compound  case  theory  remark  harmonic wavenumber (intensity-weighted mean) [cm-1]  anharmonic wavenumber (Morse estimate) [cm-1]  harmonic wavenumber with D in place of H [cm-1]
amorphous SiO2 with 4.1 OH per nm²  band of the C-H stretch of CH bonded to two C and Ru (5 modes per cell) at the reacting site before the step O-H* + O-Ru(C5H5)* → (O)2Ru* + CpH (earlier: RuCp2 binds at O-H and loses Cp as CpH), 1.5 nm² cell  r2SCAN+rVV10  such values missed their lab check in r2SCAN+rVV10; one small patch, and a learned potential made the glass  3208  3081  2377